First-principles data

| crystal | space group | case | theory | remark | result |
|---|---|---|---|---|---|
| single Cs atom on freestanding monolayer 1H-MoSe2 with a V_Mo defect | - | - | r²SCAN+rVV10 | not checked against measurements; assumes that the spin changes freely | barrier to pass through the sheet from where it lands 4.80 eV |
| clean monoclinic HfO2(001) surface | - | surface Hf atom (bonded to 4 O, and to 2 F of the adsorbate; 0.9 Å below the adsorbate-free surface's top heavy atom) beside reacted NF3 (split into N (on O) and 3 × F (on Hf)), adsorbed at a surface density of 0.95 × 10¹⁴ per cm² | r²SCAN+rVV10 | the surface is metastable, as it has a lower form; other products may be lower | shortest bond length Hf-O 1.95 Å; longest bond length Hf-O 2.16 Å; shortest bond length Hf-F (to the adsorbate) 2.11 Å; longest bond length Hf-F (to the adsorbate) 2.17 Å |
| the reaction Rh(hfac)* → Rh* + hfac* on Rh(100) | - | hfac: hexafluoroacetylacetonate | rev-vdW-DF2 | - | Rh-O distance in the transition state (breaking bond) 2.92 Å; magnitude of the transition state's imaginary frequency (rigid slab) 29 cm-1; net Bader charge on the adsorbate in the transition state -1.09 e; zero-point correction to the forward barrier -0.01 eV |
| pristine (010) facet of β-phase Ga2O3 | - | surface Ga atom (bonded to 3 O, and to N of the adsorbate; 0.1 Å below the adsorbate-free surface's top heavy atom) beside the adsorbed product of the step NH3 → NH2* + H* (NH3 dissociates at a bond to H), adsorbed at a surface density of 0.73 × 10¹⁴ per cm² | r²SCAN ΔSCF on r²SCAN+rVV10 geometries | its lab check passed, but had no case like this; the surface is metastable, as it has a lower form; the product may have lower forms | core-level Ga 2p3/2 binding-energy shift (relative to the substrate's own line) 0.74 eV; initial-state part of the Ga 2p3/2 shift (relative to the substrate's own line) 0.66 eV; final-state (screening) part of the Ga 2p3/2 shift (relative to the substrate's own line) 0.08 eV |
| amorphous indium-zinc oxide (1:2 In:Zn) | - | O atom (bonded to 4 Zn at 1.91 to 2.07 Å), pristine structure from quench run 6 | LAK on r²SCAN geometries | such values missed their lab check; a learned potential made the glass | quadrupole coupling C_Q of ¹⁷O 1.94 MHz |
| slab model of the monoclinic Hf0.5Zr0.5O2 (110) surface (P21/c, free-standing, 8 cation layers) | - | alternating Hf and Zr planes, 3 HF adsorbed per 38 Å² cell on each surface | LDA on r²SCAN+rVV10 geometries | not checked against measurements | surface energy (mean of both faces, relative to the crystal and free HF at 0 K) -1.11 J/m²; energy relative to the bulk monoclinic (P21/c) phase and free HF at 0 K -329.5 meV per cation; energy of the crystal that it was cut from relative to the bulk monoclinic (P21/c) phase 0.3 meV per cation; energy change from the bare film (per HF taken up, negative if favorable) -2.182 eV |
| molybdenite (MoS2) | P63/mmc | substitutional C impurity at the S site (CS), 2H polytype, at the measured lattice, charge -1, C3v symmetry, atom: the defect's C, with 3 Mo as neighbours | r2SCAN meta-GGA | - | single-atom (Einstein) wavenumber (stiffest axis, with all other atoms held) 576 cm-1; single-atom (Einstein) wavenumber (middle axis, with all other atoms held) 570 cm-1; single-atom (Einstein) wavenumber (softest axis, with all other atoms held) 560 cm-1 |
| gaseous HfCl3(NCO) | - | name: trichloro(isocyanato)hafnium | binary-encounter-Bethe (BEB) theory on G0W0 levels//ωB97X-D3(BJ) | not checked against measurements | electron-impact ionization rate coefficient (Maxwellian electrons, kT = 2 eV) 2.4e-16 m³/s; electron-impact ionization rate coefficient (Maxwellian electrons, kT = 3 eV) 2.6e-15 m³/s; electron-impact ionization rate coefficient (Maxwellian electrons, kT = 5 eV) 2.1e-14 m³/s; electron-impact ionization rate coefficient (Maxwellian electrons, kT = 10 eV) 1.2e-13 m³/s |